| Formula | Space group | Case | Method | Remark | Result |
|---|---|---|---|---|---|
| V₂TiSe₆ | - | isolated sheet | PBEsol | - | N(E) within ~0.4 eV of EF 0.521 states/eV per atom; spin polarization near the Fermi level 10.06 %; largest local spin magnetic moment μ_spin 0.766 μ_B |
| Eu2SiS4 | P21/m | Lu substituting for Eu (site 2 of 2), 25% Lu | r2SCAN | doubtful | total magnetic moment per cell 20.62 μ_B; largest local spin magnetic moment μ_spin 6.884 μ_B |
| Hf₄C₃N | - | (110)-cut slab, approx. thickness: 11 Å, orientation: {100} (parent cubic basis) | PBEsol | - | lattice parameter along the a axis 4.580 Å; lattice parameter b 9.181 Å; average nearest-neighbor distance 2.224 Å; vertical height h between the lowest and highest atoms 9.227 Å |
| AgRuSrP (100) surface | P4/nmm | 6.0 Å thick layer | PBEsol | - | N(E) within ~0.2 eV of EF 0.564 states/eV per atom |
| Ag3SnSe4 | I-42m | Cd substituting for Ag (site 2 of 2), 1 in 12 | PBEsol | - | N(E) within ~0.4 eV of EF 0.436 states/eV per atom |
| PdPtCo₂ (100) surface | P4/nmm | 5.3 Å thick layer | r2SCAN | - | N(E) within ~0.2 eV of EF 0.814 states/eV per atom; spin polarization near the Fermi level -60.08 %; largest local spin magnetic moment μ_spin 2.180 μ_B |
| SnNiTi₁₀Sb₄ | C2 | neutral V_Ti (6-fold site), 32 atoms/cell | r2SCAN | - | N(E) within ~0.4 eV of EF 1.031 states/eV per atom |
| GeSiC | P1 | - | LDA | doubtful | N(E) within ~0.4 eV of EF 0.136 states/eV per atom |
| BiSb2Te3 | P-3m1 | N substituting for Te (next to 3 Sb), 1 in 18 | PET-OMAD-S+D3(BJ) (machine-learned potential) | - | ΔE_sub 2.05 eV |
| Cs2RbFeF6 | Fm-3m | (110) surface, 6.5 Å film | r²SCAN+rVV10 | - | surface energy σ 0.39 J m⁻² |
| Pd₂CaSiP (100) surface | I4mm | 6.2 Å thick layer | PBEsol | - | calculated band gap 0.00 eV |
| Al₄CuNi₂ | C2/m | Pd_Ni (site 2 of 2), doped with 25% palladium | r2SCAN | - | N(E) within ~0.4 eV of EF 0.292 states/eV per atom |
| Ni₅Fe₂ | C2/c | - | PBEsol+DMFT | - | calculated band gap 0.00 eV |
| FeCoP4 | P2/m | neutral P vacancy (next to 1 Co, 2 Fe and 1 P), 24-atom cell, from the pure elements | r2SCAN | doubtful: it includes the strain energy of another functional's geometry | formation enthalpy 2.94 eV |
| Sn₃CuAg₁₁Sb | Pmm2 | - | r²SCAN+SOC | - | N(E) within ~0.4 eV of EF 0.255 states/eV per atom |
| Al₅As₄Sb | C2/m | - | r2SCAN | - | calculated band gap 0.00 eV |
| AlGaBN₃ | Cmc2₁ | neutral Nᵢ, 24 atoms/cell | PBEsol | - | total magnetic moment per cell 1 μ_B; largest local spin magnetic moment μ_spin 0.219 μ_B |
| Zn₂Ca₂As₃ | P1̄ | neutral As_Ca (10-fold site), 28-atom cell, chemical potentials of the pure elements | r2SCAN | - | formation enthalpy 4.47 eV |
| Cs2Sb | Pnma | neutral Sb vacancy (11-fold site), 48-atom cell | r2SCAN | - | total magnetic moment per cell 0.990 μ_B |
| ScYAs | P4/nmm | - | PBEsol | - | calculated band gap 0.00 eV |
| Au2BrI | P42cm | sheet, 4 layers | TASK | doubtful | electron affinity χ 2.51 eV |
| SnLa₆P₂Se₃ | P1̄ | - | HISS | - | N(E) within ~0.4 eV of EF 0.283 states/eV per atom |
| AlGa₂N₂As | Imm2 | - | HISS | - | N(E) within ~0.4 eV of EF 0.028 states/eV per atom |
| Mo₂Nb | Fd3̄m | - | HSE12s | - | volume 16.8 A^3/atom |